rev-vdW-DF2 run on one Sn-for-Si substitution 1.4 Å deep in NiSi₂(111) with Si termination (remark: this method missed its lab check on pure metals; metastable, as the impurity lies lower away from the site) finished: substitution energy (Sn taken from solid α-Sn, Si returned to solid Si) = 1.34 eV, segregation energy (from the like site 4.6 Å deep, negative if this site is favored) = 0.16 eV